First-principles data

Q: What does DFT-PBEsol give for AsBi4SbY6 [C2]?
A: The formation energy from the elements is -1.10 eV/atom.

Q: What does DFT-HSE06 give for neutral antisite antimony on the aluminum sublattice (site 4 of 4) in Al3P2Sb [P-4m2] (cell size N_atoms = 48)?
A: The calculated largest gap near E_F is 0.433 eV and the calculated occupied-unoccupied gap is 0.000 eV.

Q: What does PBEsol+DMFT give for a (110)-oriented surface of L10 CoNi [P4/mmm] (5.1 Å slab)?
A: The calculated electronic band gap is 0.00 eV.

Q: What does PET-MAD-S 1.6 (machine-learned potential) give for Pd8SnSb2 [C2/m]?
A: The mean atomic volume is 16.8 A^3/atom.

Q: What does DFT-HSE06 give for a (101)-oriented surface of intermetallic Ru2PtAl3 [P4/mmm] (5.7 Å slab) (remark: doubtful)?
A: The E_vac − E_F is 3.94 eV.

Q: What does HISS give for a (010)-oriented surface of As2Ga3In2N3 [Cm] (5.4 Å slab)?
A: The calculated electronic band gap is 1.78 eV.

Q: What does BLYP+U+SOC give for a substitutional germanium impurity at the lithium site (site 2 of 2) in Föppl-structure LiO (1-in-16 replacement)?
A: The net spin magnetization integrated over the cell is 3 Bohr magnetons, the maximum local spin moment is 0.283 Bohr magnetons and the largest single-atom μ_orb (magnitude) is 0.011 Bohr magnetons.

Task: estimate the DFT-PBEsol result for a (001)-oriented slab of yttrium gold silicide YAuSi (around 12 Å in thickness, indices relative to the ordered structure's axes).
Answer: lattice parameter along the a axis 4.225 Å, lattice constant b 7.036 Å, mean NN distance 2.688 Å and thickness t measured between outermost atomic centres 10.45 Å